We ran DFT (r2SCAN) on NdGeBO5 in P21/c and found that its Vzz(Ge) is -6.96 ×10²¹ V/m², its Ge quadrupolar asymmetry parameter ηQ is 0.53, its absolute value of eQV_zz/h at the germanium nucleus is 33.0 MHz, its maximum germanium nuclear quadrupole resonance (NQR) frequency is 5.37 MHz, its Vzz(B) is -1.17 ×10²¹ V/m² and its B quadrupolar asymmetry parameter ηQ is 0.67.
We ran DFT (r2SCAN) on AgPdMg3 in Cmcm, No. 63 and found that its ε2^inter(0.5 eV) is 75, its ε2^inter(0.75 eV) is 22, its ε2^inter(1 eV) is 8.4, its ε2^inter(1.25 eV) is 4.6, its ε2^inter(1.5 eV) is 5.0 and its ε2^inter(2 eV) is 10.
We ran DFT (r2SCAN) on GaRh6Sc5 in Immm, No. 71 and found that its Fermi-level DOS projected onto Sc 3d orbitals (per eV per Sc atom) is 0.18, its Fermi-level DOS projected onto Rh 4d orbitals (per eV per Rh atom) is 0.14, its Fermi-level DOS projected onto Ga 4s orbitals (per eV per Ga atom) is 0.020 and its Fermi-level DOS projected onto Ga 4p orbitals (per eV per Ga atom) is 0.27.
When In2HfSc9 in P4/mmm, No. 123 is calculated with DFT (r2SCAN), the shear modulus μ is 40.2 GPa, the E-modulus is 100 GPa, the Poisson's ratio is 0.24, the ρ_calc is 4.79 g cm⁻³, the bulk modulus B is 64.9 GPa and the universal elastic anisotropy (AU) is 1.1.
We ran DFT (r2SCAN) on AgAs2 in P2_1/c, No. 14 and found that its incompressibility is 56 GPa.
When NbZnGa in P4/nmm is calculated with DFT (r2SCAN), the Nb 4d PDOS per atom integrated over occupied states is 4.5, the band center ε_4d − EF of occupied Nb states is -2.22 eV, the Zn 3d PDOS per atom integrated over occupied states is 9.9, the band center ε_3d − EF of occupied Zn states is -8.07 eV, the Ga 4s PDOS per atom integrated over occupied states is 1.2 and the band center ε_4s − EF of occupied Ga states is -7.52 eV.
When Ni4Mg5Y9 in P4/mmm, No. 123 is calculated with DFT (r2SCAN), the absorption cross section per unit volume of a small sphere in water from 400 to 700 nm is 20 μm²/μm³ and the absorption cross section per unit volume of a small sphere in water from 700 to 1350 nm is 6.8 μm²/μm³.
When Zn2CdK3F9 in P-3m1, No. 164 is calculated with r²SCAN shifted to the HSE06 gap, the zero-frequency electronic refractive index is 1.47, the ε_inf is 2.17, the index of refraction at 589 nm is 1.48, the birefringence in the long-wavelength limit is 0.001, the Δn(589 nm) is 0.001 and the Abbe number (νd) is 87.
When In2Pd9Ta in P4/mmm, No. 123 is calculated with DFT (r2SCAN), the ε′(633 nm) is -2.8 and the imaginary part of the dielectric function at 633 nm is 41.
We ran DFT (r2SCAN) on PtPdTi in Pnma, No. 62 and found that its mean atomic volume is 15.2 A^3/atom.
When Ni5CuAl2 in I4/mmm is calculated with DFT (r2SCAN), the shear modulus μ is 94.0 GPa, the E-modulus is 243 GPa, the Poisson's ratio is 0.29, the ρ_calc is 7.70 g cm⁻³, the bulk modulus B is 197 GPa and the universal elastic anisotropy (AU) is 1.6.
We ran r²SCAN shifted to the HSE06 gap on Y3Au3Sb4 in I-43d and found that its zero-frequency electronic refractive index is 4.57, its ε_inf is 20.9, its index of refraction at 589 nm is 5.08, its absorption threshold for vertical transitions at α = 1 μm⁻¹ is 1.25 eV, its calculated absorption threshold measured from the band-gap energy is 0.28 eV and its absorption threshold for vertical transitions at α = 10 μm⁻¹ is 1.60 eV.